DFT results

| Compound | System | Functional | Remark | ΔE_seg averaged per solute atom, reference most stable site in bulk Rh (negative = bound) [eV] |
|---|---|---|---|---|
| O segregants at the asymmetric 52.2° Σ75 (3 4̄ 0)/(2 1̄1 10) grain boundary in fcc Rh | lowest arrangement found, 3.69 solute atoms per nm² | DFT (PBEsol) | not checked against measurements; the solute changed the boundary's structure; a lower structure may exist | -2.00 |